First-principles data

Calculations on Ca5Pt3 (space group #140) with r²SCAN yield a 450 nm reflectance of 43 %, a 550 nm reflectance of 50 %, a 633 nm reflectance of 55 % and a 650 nm reflectance of 56 %.
With r2SCAN+rVV10, we obtain for Ca4SbTe3 (space group #221) a 450 nm reflectance of 24 %, a 550 nm reflectance of 16 %, a 633 nm reflectance of 12 % and a 650 nm reflectance of 12 %.
With r²SCAN, we obtain for K (space group Fm-3m) a 450 nm reflectance of 86 %, a 550 nm reflectance of 92 %, a 633 nm reflectance of 93 % and a 650 nm reflectance of 94 %.
Calculations on Mg6RhAg5 (space group #71) with r²SCAN yield a 450 nm reflectance of 72 %, a 550 nm reflectance of 62 %, a 633 nm reflectance of 70 % and a 650 nm reflectance of 72 %.
Calculations on GdYO2 (space group R-3m) with r²SCAN yield a 450 nm reflectance of 39 %, a 550 nm reflectance of 42 %, a 633 nm reflectance of 47 % and a 650 nm reflectance of 47 %.
With r²SCAN, we obtain for Mg8IrZn2 (space group #44) a 450 nm reflectance of 70 %, a 550 nm reflectance of 72 %, a 633 nm reflectance of 74 % and a 650 nm reflectance of 73 %.
Calculations on CeNiAl (space group #189) with r²SCAN yield a 450 nm reflectance of 57 %, a 550 nm reflectance of 51 %, a 633 nm reflectance of 53 % and a 650 nm reflectance of 54 %.
With r²SCAN, we obtain for ZrV2Mn3 (space group #123) a 450 nm reflectance of 48 %, a 550 nm reflectance of 48 %, a 633 nm reflectance of 50 % and a 650 nm reflectance of 50 %.